First-principles data

ωB97M-V//r2SCAN+rVV10 predicts that AlMeCl2 adsorbed on amorphous Al2O3 with 7.2 OH per nm² (coverage 0.90 per nm², intact) (remark: not checked against measurements; one small patch, and a learned potential made the glass; counts from the monomer, though the vapour can be largely dimers; the surface is metastable, as it has a lower form) has an Ead (negative values indicate attraction to the surface) of -2.45 eV.

binary-encounter-Bethe (BEB) theory on Hartree-Fock orbitals with an ωB97M-V threshold predicts that gaseous ReO(OH) (name: hydroxooxorhenium) (remark: not checked against measurements; Hartree-Fock's electronic state may differ from DFT's) has a total electron-impact ionization cross section at 10 eV of 0.145 Å², a total electron-impact ionization cross section at 12 eV of 0.513 Å², a total electron-impact ionization cross section at 15 eV of 1.23 Å², a total electron-impact ionization cross section at 20 eV of 2.88 Å², a total electron-impact ionization cross section at 30 eV of 5.26 Å² and a total electron-impact ionization cross section at 50 eV of 7.28 Å².

PBEsol + a Boltzmann size-effect model predicts that B2 MgAg (Pm-3m) (averaged over orientations, single crystal with fully diffuse surfaces) (remark: not checked against measurements; its bulk resistivity comes from a calculation that missed its lab check) has a thin-film resistivity at 295 K and 5 nm thickness of 11.8 μΩ-cm, a thin-film resistivity at 295 K and 10 nm thickness of 8.00 μΩ-cm, a thin-film resistivity at 295 K and 20 nm thickness of 5.90 μΩ-cm and a thin-film resistivity at 295 K and 50 nm thickness of 4.53 μΩ-cm.

ωB97X-D3(BJ) gives gaseous Se(OH)(OEt)⁺ (doublet, cation of: ethoxo(hydroxo)selenium) a min. Se-O distance (centre to ligand) of 1.677 Å, a maximum centre-to-ligand Se–O distance of 1.726 Å and an angle subtended at Se by two O atoms of 100 degrees.

harmonic transition-state theory on rev-vdW-DF2 gives chlorine transfer from adsorbed SiCl2I to the Si-terminated HfSi(210) surface (b < c < a setting) to form adsorbed SiClI (remark: this method missed its lab check on barriers) a log10(k1/s⁻¹), forward step, T = 200 °C of 11.7, a log10(k1/s⁻¹), forward step, T = 300 °C of 11.9, a log10(k1/s⁻¹), forward step, T = 400 °C of 12.0 and a log10 of the reverse rate coefficient in s⁻¹ per surface site at 300 °C, for unit coverages of the reacting species of 8.1.

r2SCAN+rVV10 predicts that H2O on an initially clean (010) face of NiSi, orthorhombic Pnma cell, shortest axis b (coverage 0.89 per nm², intact) (remark: the thin slab distorts; the surface is metastable, as it has a lower form) has a distortion energy of the surface on adsorption of 0.05 eV, an adsorbate strain energy (distortion/interaction analysis) of 0.07 eV, an interaction energy of the deformed adsorbate and surface of -0.93 eV, a nonlocal dispersion contribution to the adsorption energy of -0.14 eV, a ΔZPE_ads of 0.06 eV and a highest harmonic wavenumber of the adsorbate of 3671 1/cm.

transition-state theory on r2SCAN+rVV10 predicts that the reaction C2F3O* → CF3* + CO* at a full inhibitor layer of CF3COOH (bound by CF3COOH → C2OF3* + O* + ½ H2; 3.4 per nm²) on bare W(110) surface (1.48 nm² cell) (remark: this method missed its lab check on layers' densities and losses; faster ways of decomposing weren't searched; the product can fall back, so it assumes a further step that takes 1 s; the products may lie far above their lowest places) has a log10 of the site-normalized net reaction rate in s⁻¹ at 150 °C, with competing channels neglected of -13.2, a log10 of the site-normalized net reaction rate in s⁻¹ at 250 °C, with competing channels neglected of -10.7, a log10 of the site-normalized net reaction rate in s⁻¹ at 350 °C, with competing channels neglected of -9.0 and a log10 of the site-normalized net reaction rate in s⁻¹ at 450 °C, with competing channels neglected of -7.7.

ωB97M-V/SMD//B3LYP-D4 predicts that the second TS on the Si-N cleavage pathway for the reaction between HF2⁻ and the silicon nitride model cluster Si(NH2)F2-NHSiH3 (solvent: water) (3 further explicit waters, etchant at 1 mol/L, associative path; at this point: 2 H transfers) has a Si-N WBO (bond to leaving group) of 0.60, an IAO partial charge of the central Si of 1.94 e and a partial charge on the leaving nitrogen from intrinsic atomic orbital analysis of -1.06 e.

PBEsol gives Al-substituted rutile TiO2 (16-f.u. supercell, 2 Al_Ti, 1 oxygen vacancy) (lowest arrangement found, (110) film clamped to the lattice of RuO2, space group Cm, the ideal rutile cell's axes a ≤ b, single domain at 0 K and fixed strain) (remark: the same calculation in r2SCAN+rVV10 missed its lab check; the rutile cell can't hold a distortion that may lower it; for one orientation of the dopants; the cell is polar, so this may be a frozen ferroelectric's response; r2SCAN+rVV10 missed a lab check of how strain shifts anatase's soft mode; undoped rutile TiO2 comes out much too soft) an induced polarization along the film normal at E = 1 MV/cm (softer bias polarity) of 5.62 μC/cm² and a dielectric energy storage density under 1 MV/cm perpendicular to the film for the softer field sign of 2.82 J/cm³.

harmonic transition-state theory on rev-vdW-DF2 gives the reaction Al(CH3CH(CH2)CH3)3Cl* + CoCl* → Al(CH3CH(CH2)CH3)2Cl* + Co(CH3CH(CH2)CH3)Cl* on Al/Co-terminated CoAl(110) (remark: this method missed its lab check on barriers; the program warned about an electronic state; further bonds break past the saddle) a base-10 logarithm of the per-site forward rate constant in s⁻¹ at 200 °C and unit coverages of 2.2, a base-10 logarithm of the per-site forward rate constant in s⁻¹ at 300 °C and unit coverages of 4.0, a base-10 logarithm of the per-site forward rate constant in s⁻¹ at 400 °C and unit coverages of 5.3 and a log10 of the reverse rate coefficient in s⁻¹ per surface site at 300 °C, for unit coverages of the reacting species of -1.4.

r²SCAN predicts that substitutional N on the O site in amorphous Ga-Zn-O (Ga:Zn = 1:1) (at an O site originally bonded to Ga at 1.80 Å, Zn at 1.85 Å, Zn at 1.96 Å) (remark: a learned potential made the glass; not checked against measurements, and a related check on crystals missed; one site in one model) has a reaction energy Er for occupying the vacant O site from ½N2 (charge state going from 0 to -1, electron chemical potential at the CBM, negative if downhill) of 0.53 eV and a reaction energy Er for occupying the vacant O site from ½N2 (charge state going from +2 to -1, electron chemical potential at the CBM, negative if downhill) of -0.55 eV.

rev-vdW-DF2 + harmonic transition-state theory gives inward migration of atomic boron at the (0001) surface of ruthenium (1.7 B atoms/nm², from its most stable site up to 2.15 Å deep to that 2.15 to 4.3 Å deep) (remark: not checked against measurements) a log₁₀(k/s⁻¹) at 200 °C of -15.0, a log₁₀(k/s⁻¹) at 300 °C of -10.2 and a log₁₀(k/s⁻¹) at 400 °C of -6.8.

r²SCAN gives Ni incorporated on the Hf sublattice in m-HfO2 (net spin 2 μB at charge +2 and 1 μB at charge +1) (remark: the same atoms are lower as another defect; one charge would lose its carrier to a band; the host also self-traps holes; such energies were too low in their lab check) a vertical absorption energy for exciting a valence band electron to the defect at charge +2 of 0.39 eV.

r²SCAN gives an O atom (bonded to 2 In, 1 Ga and 1 Zn; 3.89 Å from the defect) at interstitial H (charge -1; as H on metal; nearest metals Ga at 1.6 Å, In at 2.0 Å, Ga at 2.9 Å, Ga at 3.1 Å and Ga at 3.1 Å) in low-density amorphous InGaZnO4 (5.24 g/cm³) (remark: such values missed their lab check; a learned potential made the glass; usually not the lowest form at this charge) a C_Q(¹⁷O) of -1.70 MHz and an asymmetry parameter η of the electric field gradient tensor of 0.28.

B2GP-PLYP-D3(BJ)//ωB97X-D3(BJ) gives the gas-phase dissociation GaMeF2 → GaMeF + F (remark: not checked against measurements) a bond dissociation energy at 0 K of 5.50 eV.

rev-vdW-DF2//r2SCAN+rVV10 gives the reaction HfBr2* + F* + HBr(g) → HfBr3* + HF(g) at a top Hf atom (originally bonded to already come out onto the surface, 6.3 Å from its site, and has 6 F) on surface-fluorinated monoclinic HfO2(-111) (F coverage: 18.3 atoms/nm²) (in a rebuilt form of the surface, 1.31 nm² cell) (remark: not checked against measurements; the surface has many rebuilt forms, and lower ones may exist; the surface is metastable, as it has a lower form) a reaction energy of the ligand's uptake of 0.29 eV.

TASK on r2SCAN geometries predicts that InGaZnO4 (space group R3m) with 4% Ti substitution on the Ga sublattice (4.9×10²⁰ cm⁻³) (crystal with Ga and Zn in separate layers, periodic array of neutral dopants, at the undoped r2SCAN lattice, no spin-orbit coupling) (remark: the same calculation in HSE06 missed its lab check) has a calculated ΔEg on doping (host-like band edges) of 0.031 eV.

HSE06 predicts that a vacancy–P defect pair (Va_Si–P_Ge) in zinc blende SiGe (an ordered alloy, charge -2, spin 1/2, about Cs symmetry, nucleus: Si with 4 Ge at 2.40 to 2.41 Å, 6.22 Å from the atom with the most spin, mean of 2 alike) (remark: the isotropic part lacks core polarization) has an A_iso(²⁹Si) of -7.65 MHz and an anisotropic ²⁹Si hyperfine constant b (A∥ = a + 2b) of -0.98 MHz.

B2GP-PLYP-D3(BJ)//ωB97X-D3(BJ) predicts that gaseous MgHEt (name: ethylhydridomagnesium) (remark: not checked against measurements; the ion is at best metastable) has an adiabatic electron affinity of 0.07 eV and a negative-ion vertical detachment energy of 0.50 eV.

LAK on r2SCAN geometries predicts that a Ga atom (bonded to 4 O; to 5 O without the defect; 2.46 Å from the defect) at an O vacancy holding one H (charge +1; as H on metal; the missing O was bonded to 1 In, 1 Ga and 2 Zn; nearest metals Zn at 2.0 Å, Zn at 2.0 Å, In at 2.2 Å, Ga at 2.5 Å and Zn at 3.4 Å) in amorphous mixed oxide of indium, gallium and zinc in the atomic proportions 1:1:2 (remark: such values missed their lab check; a learned potential made the glass) has a ⁷¹Ga quadrupolar coupling constant C_Q of -17.2 MHz.

PBE0-D3(BJ) gives the gas-phase reaction Zr(NEtMe)4 + H2S → Zr(NEtMe)3(SH) + HNEtMe an absolute value of the TS imaginary frequency of 262 1/cm, a dTS(S-H), breaking bond of 1.473 Å, a dTS(Zr-N), breaking bond of 2.163 Å, a RTS(N-H) for bond formation of 1.589 Å and a RTS(Zr-S) for bond formation of 3.343 Å.

r²SCAN predicts that the Σ = 19 (532)[-111] symmetrical tilt GB in fcc Cu (remark: not checked against measurements) has a separation energy of 2.75 J m⁻².

HSE06-D3(BJ)//r2SCAN+rVV10 gives the reaction Si-H* + SiH3Cl → Si-SiH2Cl* + H2 on dimerized Si(100)-(2×1) surface saturated with one H atom per dimer atom (1.18 nm² cell) (remark: r2SCAN+rVV10 missed its lab check on barriers) an activation energy from the adsorbed state of 2.03 eV and a ΔETS (vs. separated reactants) of 1.64 eV.

B3LYP-D4/C-PCM with no outer waters gives the aqueous [BiF(OH)(H2O)3]⁺ ion (distorted square pyramidal, singlet) a largest harmonic wavenumber of 3824 1/cm.